DFT results

With r²SCAN+D4, we obtain for orthorhombic SbAsS3 [#62] a formation energy from the elements of -0.2 eV per atom.
Calculations on the (11-2) surface of Pd7Te3 [C2/m] with r²SCAN yield a surface energy per unit area of 0.3 J/m^2.